Computed values

Compound & System & Method & Remark & E$_b$ (positive = bound) vs. 2 isolated interstitial H atoms 4.5 Å into a-Al$_2$O$_3$, E$_F$ at the VBM of a-InGaZn$_4$O$_7$ [eV] & Energy gained by binding 2 separate interstitial H atoms from 4.5 Å into a-Al$_2$O$_3$ (positive if bound), E$_F$ at the middle of the a-InGaZn$_4$O$_7$ band gap [eV] & Energy gained by binding 2 separate interstitial H atoms from 4.5 Å into a-Al$_2$O$_3$ (positive if bound), E$_F$ at the bottom of the a-InGaZn$_4$O$_7$ conduction band [eV] \\
\hline
an O vacancy with added 2 H near the interface of amorphous Al2O3 on amorphous InGaZn4O7 & 5.2 Å into the amorphous Al2O3 from interface 1 & r²SCAN & one site in one model; a nearby site is lower; a lower state of another sort isn't counted; includes a wider rearrangement of the stack; a lower structure may be missing; the passivant doesn't stay bonded at the defect; an unsure charge correction; not checked against measurements & -1.39 & -1.39 & -1.39 \\